Calculated properties

Formula	Space group	Case	Functional	Remark	Result
zincblende MgSe	-	+1% equibiaxial strain in (110)	LDA	-	strain energy Es 1.093 meV atom⁻¹; mean in-plane normal stress in the tension-positive convention 0.796 GPa
monoclinic Ge3Si6C	#8	uniaxial strain ∥ [001]: +3%	BEEF-vdW	-	strain energy Es 9.833 meV atom⁻¹; σ_uniaxial (tensile > 0) 5.428 GPa
1T-HfS2	-	uniaxial ε_[11-20] = -4.5%, ε⊥ = 0	r²SCAN+D3(BJ)	-	strain energy Es 24.39 meV atom⁻¹; σ_uniaxial (tensile > 0) -8.006 GPa
orthorhombic Al3NPAs	#44	uniaxial strain ∥ [010]: +0.5%	GGA-PBEsol	-	strain energy Es 0.173 meV atom⁻¹; σ_uniaxial (tensile > 0) 0.665 GPa
AgCNS	R3m	+0.5% uniaxial strain along [1-100]	GGA-PBEsol	-	strain energy Es 0.021 meV atom⁻¹; σ_uniaxial (tensile > 0) 0.062 GPa
rhombohedral ZnSiN2	#160	-1.5% equibiaxial strain in (10-10), other strain components zero	PET-OMat-S+D3(BJ) (machine-learned potential)	-	strain energy Es 6.609 meV atom⁻¹; mean in-plane normal stress in the tension-positive convention -6.987 GPa
scheelite-type ScVO4	I41/a	+0.75% biaxial strain in the (001) plane	r²SCAN	-	strain energy Es 1.258 meV atom⁻¹; mean in-plane normal stress in the tension-positive convention 2.550 GPa
orthorhombic ordered PbSnS0.5Se1.5	#25	uniaxial strain ∥ [010]: -1.5%	WC	-	strain energy Es 2.850 meV atom⁻¹; σ_uniaxial (tensile > 0) -2.333 GPa
trigonal LaPtSbO6	#149	-0.8% equibiaxial strain in (0001)	r²SCAN	-	strain energy Es 1.447 meV atom⁻¹; mean in-plane normal stress in the tension-positive convention -2.086 GPa
half-Heusler ScPdSb	#216	+0.5% equibiaxial strain in (001)	PET-OMat-S (machine-learned potential)	-	strain energy Es 0.487 meV atom⁻¹; mean in-plane normal stress in the tension-positive convention 0.737 GPa
orthorhombic Rb-Li-Bi compound Rb2LiBi	#63	-1% equibiaxial strain in (001)	PET-OMat-S (machine-learned potential)	-	strain energy Es 0.556 meV atom⁻¹; mean in-plane normal stress in the tension-positive convention -0.217 GPa
orthorhombic CaMgSeS	#38	uniaxial strain ∥ [010]: -1.2%	rSCAN	-	strain energy Es 0.774 meV atom⁻¹; σ_uniaxial (tensile > 0) -0.819 GPa
tetragonal Nb-Ru-Pt compound NbRu2Pt	#123	+3.38% shear deformation between [100] and [001]	PET-OMat-S (machine-learned potential)	-	strain energy Es 10.58 meV atom⁻¹; shear stress τ 6.611 GPa
monoclinic ordered Sc0.5Ga0.5N	#10	-2.4% equibiaxial strain in (100)	GGA-PBEsol	-	strain energy Es 17.66 meV atom⁻¹; mean in-plane normal stress in the tension-positive convention -11.87 GPa
tetragonal MgZn2S3 (magnesium zinc sulfide)	#119	+0.75% shear deformation between [001] and [110]	r²SCAN	-	strain energy Es 0.144 meV atom⁻¹; shear stress τ 0.305 GPa
AlB3N4	P-43m	-3% uniaxial strain along [111]	r²SCAN	-	strain energy Es 14.62 meV atom⁻¹; σ_uniaxial (tensile > 0) -22.22 GPa
monoclinic ordered Cu2Sn0.5Ge0.5S3	#8	+3% equibiaxial strain in (100)	N12	-	strain energy Es 13.82 meV atom⁻¹; mean in-plane normal stress in the tension-positive convention 4.046 GPa
orthorhombic Mg3TaN3 (magnesium tantalum nitride)	#63	+2% equibiaxial strain in (100)	GGA-PBEsol	-	strain energy Es 3.744 meV atom⁻¹; mean in-plane normal stress in the tension-positive convention 2.229 GPa
GaAlAs2	P3m1	+1.5% biaxial strain in the (0001) plane	r²SCAN	-	strain energy Es 5.332 meV atom⁻¹; mean in-plane normal stress in the tension-positive convention 2.488 GPa
skippenite (Bi2Se2Te)	R-3m	-0.75% biaxial strain in the (0001) plane	SCAN+rVV10	-	strain energy Es 0.956 meV atom⁻¹; mean in-plane normal stress in the tension-positive convention -0.598 GPa
TlTeS	P1	+0.75% biaxial strain in the (001) plane	GGA-PBEsol	-	strain energy Es 0.228 meV atom⁻¹; mean in-plane normal stress in the tension-positive convention 0.169 GPa
orthorhombic Sr2Bi2O7 (strontium bismuth oxide)	#74	+1% equibiaxial strain in (010)	GGA-PBEsol	-	strain energy Es 1.749 meV atom⁻¹; mean in-plane normal stress in the tension-positive convention 1.845 GPa
tetragonal ordered AlP0.8As0.2	#119	uniaxial strain ∥ [100]: -3.6%	PET-OMAD-S (machine-learned potential)	-	strain energy Es 10.02 meV atom⁻¹; σ_uniaxial (tensile > 0) -4.237 GPa
cooperite (PtS)	-	+1.5% shear deformation between [110] and [001]	GFN1-xTB (tight binding)	doubtful: it relaxed to a cell whose proportions differ from the given one's by over 8%	strain energy Es 0.232 meV atom⁻¹; shear stress τ 0.260 GPa